Computed values

S substituting for As in Al2PAs (P-4m2) (1 in 8) was studied in PBE+D3(BJ), where its calculated largest spacing between adjacent energy levels near the Fermi level equals 1.103 eV and its calculated ε(lowest unoccupied) − ε(highest occupied) equals 0.000 eV.

Within hybrid DFT (HSE06), Sb substituting for Se (3-fold site) in a sheet of Bi2Se3 (8.33% Sb) is found to have a calculated largest spacing between adjacent energy levels near the Fermi level of 0.954 eV, a calculated ε(lowest unoccupied) − ε(highest occupied) of 0.000 eV, a M_tot per cell of 1 μB and a highest spin moment of any atom of 0.153 μB.

Oxygen replacing fluorine (OF) in KNaGeF₆ (F4̄3m, #216) (16.7% O substitution) was studied in HSE06@PBE (remark: doubtful), where its calculated largest spacing between adjacent energy levels near the Fermi level equals 3.567 eV.

Within DFT (r2SCAN), Al5P3As2 (R3m) is found to have a calculated largest spacing between adjacent energy levels near the Fermi level of 1.617 eV and a calculated ε(lowest unoccupied) − ε(highest occupied) of 1.617 eV.